Computed values

Calculations on wurtzite-type Al₀.₇₅Sc₀.₂₅N with boron substituted on 8.33% of the cation sites ((0001)-oriented film at 0% biaxial strain, single Al₃₂Sc₁₂B₄N₄₈ special quasirandom structure) with r2SCAN+rVV10 (remark: not checked against measurements) yield a lattice constant a of 3.206 Å and a lattice constant c of 4.957 Å.

With PBE0-D3(BJ)//ωB97X-D3(BJ), we obtain for the gas-phase dissociative ionization e⁻ + AcOMe → CH3C(O)OCH2 + H⁺ + 2 e⁻ (parent molecule: methyl acetate) (remark: a structure keeps a stray imaginary mode) a thermochemical threshold energy at 0 K of 17.65 eV.

With DFT-r2SCAN, we obtain for polar o-ZrO₂ with 3.12% of the cations replaced by Ba and 1.56% of the O sites left vacant as compensation ((001)-oriented film at 0% epitaxial strain, biaxial, one Zr₃₁BaO₆₃ special quasirandom structure, uniform switching in which polar layers become spacers and vice versa) (remark: not checked against measurements) a switching barrier of 50.6 meV per formula unit, an energy of the reversed state relative to the start, with the dopants left in place of 26.4 meV per formula unit and a spontaneous polarization (half the charge switched along c) of 46.5 μC/cm².

Calculations on Ag on Sn's site in rutile SnO2 (space group P42/mnm) (with the pure elements as reservoirs) with rev-vdW-DF2 with HSE06 band edges (remark: not checked against measurements) yield a formation energy with Fermi level in mid gap of 6.68 eV and a most stable charge with Fermi level in mid gap of 0.00 e.

With r2SCAN with HSE06 band edges, we obtain for interstitial P in diamond-cubic Ge (space group Fd-3m) (in the growth that favours it most, with chemical potentials relative to the elements of -0.05 eV for P) (remark: an unsure finite-size correction; a lower state may be missing; not checked against measurements) a formation energy with Fermi level at valence band top (charge +1) of 3.20 eV, a formation energy with Fermi level at valence band top (charge 0) of 3.57 eV, a formation energy with Fermi level at valence band top (charge -1) of 4.13 eV, a formation energy with Fermi level at valence band top (charge -3) of 6.26 eV and a formation energy with Fermi level in mid gap of 3.57 eV.

Calculations on the gas-phase dissociative electron attachment e⁻ + GeMe(OH)2 → GeMe(OH) + OH⁻ with B2GP-PLYP-D3(BJ)//ωB97X-D3(BJ) (remark: not checked against measurements) yield a thermochemical threshold energy at 0 K of 1.02 eV.

With r2SCAN on HSE06 geometries, we obtain for In on Si's site next to Zn on Si's site in diamond cubic Si (space group Fd-3m) (charge 0, spin 1/2, about Cs symmetry, nucleus: In with 3 Si at 2.52 to 2.54 Å and 1 Zn at 2.89 Å, part of the defect, 3.94 Å from the atom with the most spin) (remark: the cell is far too small for this state) a net spin on the atom (in its Voronoi cell) of 0.019 electrons.

Calculations on the reaction CH₂C(O)CHNCH* + O* → CH₂C(O)CHNC* + OH* on the Cu(111) surface with harmonic transition-state theory on RPBE//rev-vdW-DF2 yield a log10 of the forward rate constant in s⁻¹ (200 °C, per site at unit coverages) of 11.0, a log10 of the forward rate constant in s⁻¹ (300 °C, per site at unit coverages) of 11.4, a log10 of the forward rate constant in s⁻¹ (400 °C, per site at unit coverages) of 11.6 and a log10 of the backward rate constant in s⁻¹ (300 °C, per site at unit coverages) of 7.8.